Calculated properties

Task: estimate the r2SCAN on r2SCAN+rVV10 geometries result for a surface O atom (bonded to H and Si, and to Hf of the adsorbate; donating an H bond to O; 0.1 Å above the adsorbate-free surface's top heavy atom) beside the adsorbed product of the step O-Hf(NEtMe)3* + glycol → O-Hf(NEtMe)2(OCH2CH2OH)* + HNEtMe (earlier: Hf(NEtMe)4 binds at O-H and loses NEtMe as HNEtMe) on α-cristobalite SiO2(101) with 4.9 Q³ silanols/nm² (coverage 0.61 per nm²) (remark: the product may have lower forms).
Answer: Bader charge of O (ground state) -1.49 e and Bader charge of O (with the core hole, counting its charge) -0.88 e